Simulation summary

[rev-vdW-DF2] β-phase Si3N4 (0001) surface with areal densities of 6.0 NH2/nm² and 6.0 NH/nm², band of the symmetric N-H stretch of NH2 bonded to Hf (the higher in wavenumber of 2 such; one mode per cell) at the reacting site after the step N-HfCl2(NH2)* + NH3 → N-HfCl(NH2)2* + HCl (earlier: HfCl4 binds at N-H and loses Cl as HCl, then NH3 replaces the grafted group's Cl with NH2, releasing HCl), simulation cell of 1.5 nm² (remark: the product may have lower forms): d_avg of the bonds involved in the stretching mode = 1.022 Å